When Ag2PdSn (space group Pm) (ε_[001] = -3%, uniaxial) is calculated with GGA-PBEsol, the N(E) within ~0.2 eV of E_F is 0.346 states/eV per atom, the strain energy is 5.000 meV/atom and the uniaxial stress σ (positive in tension) is -3.447 GPa.